First-principles data

Crystal	Symmetry	System	Method	Result
V6IrSi	F4132	(111) surface	r2SCAN	surface energy γ 3.1 J/m²
Be1 N4 Si2 Zn1	Pc, monoclinic	-	HSE06+D3	formation energy -1.2 eV atom⁻¹